{"compound": "AuBa3", "space_group": "#63", "system": "(110) surface, d_slab = 8.4 Å", "method": "TM", "density of states within about 0.2 eV of the Fermi energy [states/eV per atom]": 1.462}
{"compound": "Cr2Sc2CSi2", "space_group": "#12", "system": "(100) surface, d_slab = 12.7 Å", "method": "PBEsol", "density of states within about 0.2 eV of the Fermi energy [states/eV per atom]": 0.596, "spin polarisation near the Fermi level [%]": 13.79}
{"compound": "Ga3VTi4", "space_group": "#140", "system": "(100) surface, d_slab = 10.0 Å", "method": "r²SCAN", "remark": "doubtful", "density of states within about 0.2 eV of the Fermi energy [states/eV per atom]": 0.682, "spin polarisation near the Fermi level [%]": 3.52, "maximum site-projected spin moment [μB]": 1.215}
{"compound": "Ru3Nb2Ti", "space_group": "#164", "system": "(11-20) surface, d_slab = 8.8 Å", "method": "HSEsol", "remark": "doubtful", "density of states within about 0.2 eV of the Fermi energy [states/eV per atom]": 0.448}
{"compound": "SnIn2ZnSr", "space_group": "#107", "method": "r²SCAN", "density of states within about 0.2 eV of the Fermi energy [states/eV per atom]": 0.225}
{"compound": "WP2", "space_group": "#12", "system": "(010) surface, d_slab = 6.3 Å", "method": "PBEsol", "density of states within about 0.2 eV of the Fermi energy [states/eV per atom]": 0.580}
{"compound": "Al6Ni2Co3Rh", "space_group": "#12", "system": "(001) surface, d_slab = 12.2 Å", "method": "HSEsol", "density of states within about 0.2 eV of the Fermi energy [states/eV per atom]": 0.225, "spin polarisation near the Fermi level [%]": 9.93, "maximum site-projected spin moment [μB]": 1.589}
{"compound": "Hf4TaN4", "space_group": "I4/m", "method": "SCAN+rVV10", "density of states within about 0.2 eV of the Fermi energy [states/eV per atom]": 0.270}
{"compound": "Mo3TaTi2", "system": "film with its surfaces parallel to the (110) planes, roughly 9 Å in thickness, outermost Ti sites occupied by W", "method": "r²SCAN", "density of states within about 0.2 eV of the Fermi energy [states/eV per atom]": 0.783}
{"compound": "AuPdCa2", "space_group": "#225", "method": "r2SCAN+SOC", "density of states within about 0.2 eV of the Fermi energy [states/eV per atom]": 0.494, "mean Fermi velocity ⟨vF⟩ [10⁵ m/s]": 6.230}
{"compound": "ZrIrSi", "space_group": "Pnma", "system": "(100) surface, 9.8 Å film", "method": "vdW-DF2", "density of states within about 0.2 eV of the Fermi energy [states/eV per atom]": 0.591}
{"compound": "Ni3Fe2Mn", "space_group": "#12", "system": "(100) surface, d_slab = 14.9 Å", "method": "LDA", "density of states within about 0.2 eV of the Fermi energy [states/eV per atom]": 1.325, "spin polarisation near the Fermi level [%]": -47.29, "maximum site-projected spin moment [μB]": 3.122}
{"compound": "NbZrSb", "space_group": "#139", "system": "(001) surface, d_slab = 14.9 Å", "method": "mBEEF", "density of states within about 0.2 eV of the Fermi energy [states/eV per atom]": 0.627}
{"compound": "Zr3Hf2N4", "space_group": "#164", "method": "HISS", "density of states within about 0.2 eV of the Fermi energy [states/eV per atom]": 0.300}
{"compound": "Ga2In2Ca", "space_group": "#139", "system": "(100) surface, d_slab = 6.8 Å", "method": "mTASK", "density of states within about 0.2 eV of the Fermi energy [states/eV per atom]": 0.418}
{"compound": "Ni3Pt", "space_group": "#166", "system": "(10-10) surface, d_slab = 4.5 Å", "method": "HSE06", "density of states within about 0.2 eV of the Fermi energy [states/eV per atom]": 0.293, "spin polarisation near the Fermi level [%]": -18.75, "maximum site-projected spin moment [μB]": 1.353}
{"compound": "AlNi3Ta2", "space_group": "#194", "system": "(10-10) surface, d_slab = 12.6 Å", "method": "LDA", "density of states within about 0.2 eV of the Fermi energy [states/eV per atom]": 1.329}
{"compound": "Sc2MnFeCGe2", "space_group": "Cm", "system": "(010) surface, 5.5 Å film", "method": "r²SCAN", "density of states within about 0.2 eV of the Fermi energy [states/eV per atom]": 0.584, "spin polarisation near the Fermi level [%]": 3.30, "maximum site-projected spin moment [μB]": 3.000}
{"compound": "Sn4Ag3", "space_group": "#12", "system": "(001) surface, d_slab = 5.5 Å", "method": "HSE06", "density of states within about 0.2 eV of the Fermi energy [states/eV per atom]": 0.448}
{"compound": "Fe3As", "space_group": "#194", "system": "(0001) surface, d_slab = 10.5 Å", "method": "PBEsol", "density of states within about 0.2 eV of the Fermi energy [states/eV per atom]": 0.961, "spin polarisation near the Fermi level [%]": -25.79, "maximum site-projected spin moment [μB]": 2.293}
{"compound": "AlAg5", "space_group": "#189", "method": "PBEsol", "density of states within about 0.2 eV of the Fermi energy [states/eV per atom]": 0.277}
{"compound": "HfPdIn", "space_group": "P-62m", "method": "HSE06", "density of states within about 0.2 eV of the Fermi energy [states/eV per atom]": 0.312}
{"compound": "InTi3", "space_group": "#59", "system": "(001) surface, d_slab = 10.5 Å", "method": "r²SCAN", "density of states within about 0.2 eV of the Fermi energy [states/eV per atom]": 1.021}
{"compound": "Ni6Zn2Ge", "space_group": "P-62m", "method": "HSE06", "density of states within about 0.2 eV of the Fermi energy [states/eV per atom]": 0.456}
{"compound": "CuPt2Co", "system": "film with its surfaces parallel to the (110) planes, roughly 8 Å in thickness, outermost Co sites occupied by Rh", "method": "vdW-DF2", "density of states within about 0.2 eV of the Fermi energy [states/eV per atom]": 1.227, "spin polarisation near the Fermi level [%]": -44.10, "maximum site-projected spin moment [μB]": 1.893}
{"compound": "SnCaBa", "system": "film with its surfaces parallel to the (001) planes, roughly 10 Å in thickness, outermost Ba sites occupied by Pd", "method": "r²SCAN", "density of states within about 0.2 eV of the Fermi energy [states/eV per atom]": 0.489}
{"compound": "Sr4Sb2N", "space_group": "#139", "system": "(100) surface, d_slab = 7.5 Å", "method": "r²SCAN", "density of states within about 0.2 eV of the Fermi energy [states/eV per atom]": 0.713}
{"compound": "NiRh2Ta", "space_group": "#139", "method": "mBEEF", "density of states within about 0.2 eV of the Fermi energy [states/eV per atom]": 1.031, "mean Fermi velocity ⟨vF⟩ [10⁵ m/s]": 3.060}
{"compound": "Ti3Co", "space_group": "Imm2", "method": "r²SCAN", "density of states within about 0.2 eV of the Fermi energy [states/eV per atom]": 1.071, "mean Fermi velocity ⟨vF⟩ [10⁵ m/s]": 1.752}
{"compound": "Sc3GeS2", "space_group": "#71", "system": "(001) surface, d_slab = 22.3 Å", "method": "r2SCAN+SOC", "density of states within about 0.2 eV of the Fermi energy [states/eV per atom]": 0.331}
{"compound": "Ni2RhNb", "space_group": "#59", "system": "(001) surface, d_slab = 9.2 Å", "method": "LDA", "density of states within about 0.2 eV of the Fermi energy [states/eV per atom]": 0.801}
{"compound": "CuTaTi", "space_group": "#129", "system": "(100) surface, d_slab = 9.5 Å", "method": "optB88-vdW", "density of states within about 0.2 eV of the Fermi energy [states/eV per atom]": 1.036}